{"formula": "Ba2HfOS3", "sg": "Immm", "xc": "MACE-MPA-0 (machine-learned potential)", "remark": "without LO-TO splitting", "highest-frequency Γ mode without LO–TO splitting [cm⁻¹]": 280}
{"formula": "Na2SiN2", "sg": "C2/m", "xc": "r2SCAN", "remark": "without LO-TO splitting", "highest-frequency Γ mode without LO–TO splitting [cm⁻¹]": 1276}
{"formula": "TiCu2", "sg": "P6/mmm", "xc": "LDA", "remark": "without LO-TO splitting", "highest-frequency Γ mode without LO–TO splitting [cm⁻¹]": 256}
{"formula": "SrScS2Cl", "sg": "C2/m", "xc": "PBEsol", "remark": "without LO-TO splitting", "highest-frequency Γ mode without LO–TO splitting [cm⁻¹]": 336}
{"formula": "In5Ga2P5As2", "sg": "R3m", "case": "+0.75% biaxial strain in the (0001) plane", "xc": "PBEsol", "remark": "without LO-TO splitting", "highest-frequency Γ mode without LO–TO splitting [cm⁻¹]": 356}
{"formula": "NbTiMn4", "sg": "F-43m", "xc": "PBEsol", "remark": "without LO-TO splitting", "highest-frequency Γ mode without LO–TO splitting [cm⁻¹]": 371}
{"formula": "NbRh2Al3", "sg": "P4/mmm", "case": "+1% biaxial strain in the (001) plane", "xc": "PET-OMat-S (machine-learned potential)", "remark": "without LO-TO splitting", "highest-frequency Γ mode without LO–TO splitting [cm⁻¹]": 368}
{"formula": "BaCaS2", "sg": "R-3m", "case": "-0.8% biaxial strain in the (0001) plane", "xc": "r2SCAN", "remark": "without LO-TO splitting", "highest-frequency Γ mode without LO–TO splitting [cm⁻¹]": 254}
{"formula": "TiBC", "sg": "P63/mmc", "xc": "PBEsol", "remark": "without LO-TO splitting", "highest-frequency Γ mode without LO–TO splitting [cm⁻¹]": 962}
{"formula": "B11 TiAu", "sg": "P4/nmm", "case": "+2.4% uniaxial strain along [001]", "xc": "HSE06", "remark": "without LO-TO splitting", "highest-frequency Γ mode without LO–TO splitting [cm⁻¹]": 309}
{"formula": "LaAlIn2O6", "sg": "R-3", "xc": "optPBE-vdW", "remark": "without LO-TO splitting", "highest-frequency Γ mode without LO–TO splitting [cm⁻¹]": 584}
{"formula": "Al2AsSb", "sg": "P-4m2", "case": "-2.4% biaxial strain in the (001) plane", "xc": "r2SCAN", "remark": "without LO-TO splitting", "highest-frequency Γ mode without LO–TO splitting [cm⁻¹]": 379}
{"formula": "Ta2AlC MAX phase", "sg": "P63/mmc", "case": "+1.2% biaxial strain in the (10-10) plane", "xc": "r2SCAN", "remark": "without LO-TO splitting", "highest-frequency Γ mode without LO–TO splitting [cm⁻¹]": 671}
{"formula": "Ag2Ni5", "sg": "I4/mmm", "xc": "PBEsol", "remark": "without LO-TO splitting", "highest-frequency Γ mode without LO–TO splitting [cm⁻¹]": 277}
{"formula": "Ba3SnN", "sg": "Pm-3m", "xc": "vdW-DF2", "remark": "without LO-TO splitting", "highest-frequency Γ mode without LO–TO splitting [cm⁻¹]": 106}
{"formula": "In5N4Sb", "sg": "I-4", "xc": "GFN1-xTB (tight binding)", "remark": "without LO-TO splitting", "highest-frequency Γ mode without LO–TO splitting [cm⁻¹]": 448}